First-principles data

## K2HfCl2I4 [C2/m], -1.2% uniaxial strain along [001]
r2SCAN results
volume: 37.5 Å³ per atom